C$_{9}$H$_{5}$AsS$_{2}$ in P2$_{1}$/c by r²SCAN+rVV10 → hole mass (along b) 2.3 m_e, hole mass (along a) 3.3 m_e, hole mass (normal to the ab plane) 7.5 m_e
Lu2MgWO6 in P1 by r²SCAN+U → hole mass (at 10° from b) 6.5 m_e, hole mass (at 13° from the normal to the bc plane) 24 m_e, hole mass (at 27° from [101]) 37 m_e
C$_{4}$H$_{12}$Cl$_{2}$CoN$_{20}$ in P4nc by r²SCAN+rVV10 → hole mass (in the ab plane) 46 m_e, hole mass (along c) 14 m_e
RaGa$_{2}$GeS$_{6}$ in P1 by r²SCAN → hole mass (at 22° from [111]) 0.91 m_e, hole mass (at 23° from [1−11]) 2.8 m_e, hole mass (at 20° from [10−1]) 4.5 m_e
LuNbN$_{2}$ in P6$_{3}$/mmc by r²SCAN → hole mass (in the ab plane) 0.068 m_e, hole mass (along c) 1.5 m_e
T′-Pr$_{2}$CuO$_{4}$ in I4/mmm by r²SCAN → hole mass (in the ab plane) 0.35 m_e
InCl3 in C2/m by r²SCAN+rVV10 → hole mass (at 10° from [101]) 1.6 m_e, hole mass (at 9° from [10−1]) 6.1 m_e, hole mass (along b) 6.8 m_e
NaBrO2 in P21/c by r²SCAN → hole mass (along a) 3.5 m_e, hole mass (normal to the ab plane) 6.9 m_e, hole mass (along b) 7.4 m_e
CaBiO$_{2}$Cl in P2$_{1}$/m by r²SCAN → hole mass (at 7° from [101]) 1.7 m_e, hole mass (along b) 2.0 m_e, hole mass (at 19° from [10−1]) 2.8 m_e
CoAu2(CN)8·8H2O in P-1 by r²SCAN+rVV10 → hole mass (along [101]) 6.2 m_e
K$_{4}$HI$_{2}$Cl in P2/m by r²SCAN+rVV10 → hole mass (along b) 3.7 m_e, hole mass (at 3° from c) 22 m_e
LiPd(IO$_{3}$)$_{4}$ in P$\bar{1}$ by r²SCAN+rVV10 → hole mass (along [1−10]) 18 m_e, hole mass (at 15° from [111]) 40 m_e
Cs2LiNd(BO3)2 in Pbcm by r²SCAN → hole mass (along a) 3.0 m_e, hole mass (along b) 6.6 m_e, hole mass (along c) 12 m_e
Ra$_{2}$Al$_{2}$O$_{5}$ in Ima2 by r²SCAN → hole mass (along c) 2.5 m_e, hole mass (along b) 2.5 m_e, hole mass (along a) 5.2 m_e
AgPuTe2 in P-421m by r²SCAN+rVV10 → hole mass (in the ab plane) 1.0 m_e, hole mass (along c) 0.71 m_e
CsKPtP$_{2}$ in Cmcm by r²SCAN+rVV10 → hole mass (along c) 0.21 m_e, hole mass (along a) 11 m_e, hole mass (along b) 40 m_e